First-principles data

compound; space group; system; theory; result
hexagonal Mo3IrC2; P-6m2, No. 187; -; r²SCAN; "ρ 11.73 g/cm³; cohesive energy per atom 6.71 eV per atom; density of states at the Fermi level 0.326 per eV per atom"
trigonal Ti4Co7Ge; P-3m1, No. 164; -; r²SCAN; formation energy -0.29 eV per atom
tetragonal Hf2ZnGe3Se; P4/nmm, No. 129; -; r²SCAN; "shear modulus of elasticity 74 GPa; E-modulus 183 GPa"
rhombohedral YBi3O6; R-3, No. 148; Pb at the Bi position; the study of a defect (r2SCAN, against HSE06's band edges); dopant defect formation energy with E_F at the centre of the gap -0.10 eV